With r2SCAN+rVV10, we obtain for La3Te (space group Pnma) a saturation magnetization of 0.020 T and a spin polarization P at the Fermi energy of 9 %. Calculations on gamma′-Co3Al with r2SCAN meta-GGA yield a saturation magnetization of 1.16 T and a spin polarization P at the Fermi energy of -31 %. Calculations on NaTl2NpCl8 (space group P2/m) with r2SCAN+rVV10 yield a saturation magnetization of 0.064 T and a spin polarization P at the Fermi energy of 65 %. With r2SCAN meta-GGA, we obtain for TaCoNi4 (space group P6/mmm) a saturation magnetization of 0.21 T and a spin polarization P at the Fermi energy of -21 %. Calculations on CsK2MnCl6 (space group P21/c) with r2SCAN+U+rVV10 yield a saturation magnetization of 0.16 T. Calculations on Na4CoPd3O8 (space group C2/m) with r2SCAN+U yield a saturation magnetization of 0.064 T. With r2SCAN meta-GGA, we obtain for V3Fe2Pt3 (space group Immm) a saturation magnetization of 0.40 T and a spin polarization P at the Fermi energy of -5 %. Calculations on Ni5Cu2Sn (space group I4/mmm) with r2SCAN meta-GGA yield a saturation magnetization of 0.068 T and a spin polarization P at the Fermi energy of -52 %. Calculations on L10 NiCu with r2SCAN meta-GGA yield a saturation magnetization of 0.20 T and a spin polarization P at the Fermi energy of -57 %. Calculations on KVBrCl6 (space group C2) with r2SCAN+rVV10 yield a saturation magnetization of 0.045 T. With r2SCAN meta-GGA, we obtain for Y2ScAu2 (space group P4/mbm) a saturation magnetization of 0.14 T and a spin polarization P at the Fermi energy of 7 %. With r2SCAN meta-GGA, we obtain for Ti2N (space group P-3m1) a saturation magnetization of 0.14 T and a spin polarization P at the Fermi energy of -31 %. Calculations on Cs8At3Cl4 (space group C2/m) with r2SCAN+rVV10 yield a saturation magnetization of 0.014 T and a spin polarization P at the Fermi energy of 40 %. With r2SCAN+rVV10, we obtain for CsCeGeSe4 (space group P21) a saturation magnetization of 0.053 T. Calculations on CaCo2As2 (space group I4/mmm) with r2SCAN meta-GGA yield a saturation magnetization of 0.24 T and a spin polarization P at the Fermi energy of 16 %. With r2SCAN meta-GGA, we obtain for UTcS3 (space group Pnma) a saturation magnetization of 0.13 T and a spin polarization P at the Fermi energy of 100 %. With r2SCAN meta-GGA, we obtain for YTaGe (space group P4/nmm) a saturation magnetization of 0.12 T and a spin polarization P at the Fermi energy of 31 %. Calculations on Sc3P2 (space group Pnma) with r2SCAN meta-GGA yield a saturation magnetization of 0.11 T and a spin polarization P at the Fermi energy of -14 %. Calculations on Cs3SrPu2Br9 (space group P-3m1) with r2SCAN+rVV10 yield a saturation magnetization of 0.23 T and a spin polarization P at the Fermi energy of 91 %. With r2SCAN meta-GGA, we obtain for Hf3Fe8In (space group R3m) a saturation magnetization of 1.05 T and a spin polarization P at the Fermi energy of -26 %. Calculations on V2MoFe (space group P4/mmm) with r2SCAN meta-GGA yield a saturation magnetization of 0.14 T and a spin polarization P at the Fermi energy of 20 %. With r2SCAN meta-GGA, we obtain for Sr2ZnPtO6 (space group I4/m) a saturation magnetization of 0.19 T and a spin polarization P at the Fermi energy of -100 %. With r2SCAN meta-GGA, we obtain for MnPd8Zn2 (space group Immm) a saturation magnetization of 0.34 T and a spin polarization P at the Fermi energy of -17 %. With r2SCAN+U, we obtain for MnMoF5 (space group C2/c) a saturation magnetization of 0.23 T. Calculations on YbCo3 (space group R-3m) with r2SCAN meta-GGA yield a saturation magnetization of 0.98 T and a spin polarization P at the Fermi energy of -71 %. Calculations on HfCuAl (space group Imma) with r2SCAN meta-GGA yield a saturation magnetization of 0.23 T and a spin polarization P at the Fermi energy of -8 %. With r2SCAN meta-GGA, we obtain for CoPd2 (space group I4/mmm) a saturation magnetization of 0.77 T and a spin polarization P at the Fermi energy of -61 %. Calculations on Ca2Rh3Bi4 (space group Fmmm) with r2SCAN meta-GGA yield a saturation magnetization of 0.038 T and a spin polarization P at the Fermi energy of 36 %. Calculations on CsKPuBr6 (space group Cc) with r2SCAN+U yield a saturation magnetization of 0.14 T. With r2SCAN+U, we obtain for K4MgPu3O12 (space group Im-3m) a saturation magnetization of 0.24 T. With r2SCAN meta-GGA, we obtain for V6AuGa (space group C2/m) a saturation magnetization of 0.060 T and a spin polarization P at the Fermi energy of 19 %. With r2SCAN+U+rVV10, we obtain for MnH2I2 (space group C2/m) a saturation magnetization of 0.44 T.